First-principles data

[rSCAN] tungsten palladium nickel germanide WPd2NiGe2 in P-4m2, No. 115, at 12 GPa: computed electronic band gap = 0.00 eV
[DFT (PBEsol)] Pb2SiGe2 in Cm: density of states N(E) averaged over approximately EF ± 0.2 eV = 0.163 states/eV per atom
[PBEsol+D3(BJ)] wurtzite GaAs in P63mc, +3.6% shear strain between [0001] and [1-100]: energy difference ΔE with respect to the unstrained lattice = 3.142 meV/atom, stress in shear = 1.243 GPa
[evGW0@r²SCAN] silver zirconium fluoride Ag7Zr6F31 in R-3, No. 148, uniaxially strained by +1% along [11-20]: computed electronic band gap = 6.31 eV
[r2SCAN meta-GGA] intermetallic CoAu3In3Sn in Pmm2, No. 25, antiferromagnetic order between adjacent (001) planes: magnetization M = 0.00 μB per atom
[HSE06 hybrid DFT] AgNiI4 in C2, +4.5% shear strain between [010] and [100]: computed electronic band gap = 0.76 eV
[DFT (PBEsol)] intermetallic Ru3Pt in I4/mmm, No. 139, same cell size and shape as Co3Pt: density of states N(E) averaged over approximately EF ± 0.2 eV = 0.776 states/eV per atom
[DFT-LDA] NaCdAsO4 in I-4: harmonic average of the effective mass of holes over crystal directions = 5.521 m0
[vdW-DF-cx] α-oxygen (O), at 4.5 GPa: highest spin moment of any atom = 0.808 μB
[HSE06 hybrid DFT] Ba2AcLaO4I2 in Cm: volume = 27.1 Å^3/atom
[HSE06 hybrid DFT] gold silver sulfide AuAgS4 in P2/c, No. 13: computed smallest direct gap = 1.742 eV
[WC] Sr2RuAlS6 in Fm-3m: density of states N(E) averaged over approximately EF ± 0.2 eV = 0.969 states/eV per atom
[DFT (PBEsol)] Fr2AsOF5 in I4mm, No. 107 (remark: doubtful: the cell isn't fully relaxed): Debye temperature from elastic constants = 123.9 K
[DFT (PBEsol)] sodium bismuth sulfide NaBiS2 in P4/mmm, No. 123: energy relative to the I41/amd ordering = 73.09 meV/atom
[HSEsol] intermetallic MnNi7 in Fm-3m, No. 225, at 8 GPa: volume = 10.4 Å^3/atom
[HSE06 hybrid DFT] magnesium carbide Mg2C3 in Pnnm, No. 58, (001)-plane biaxial strain: -2%: computed smallest direct gap = 3.827 eV, harmonic average of the effective mass of holes over crystal directions = 1.205 m0, energy difference ΔE with respect to the unstrained lattice = 6.554 meV/atom, average in-plane normal stress (+ tensile, − compressive) = -4.104 GPa